orthorhombic MgB₂C₂ (space group #26) / HSE06 hybrid DFT / calculated least direct gap: 1.31 eV
triclinic KNaSbAsF₁₀ (space group #1) / derived from HSE06, and from the study of self-trapping (r²SCAN+rVV10, with the carrier's self-interaction removed), with any spin-orbit correction / calculated band gap, with any spin-orbit shift, less the depth of the self-trapped hole's level: 1.57 eV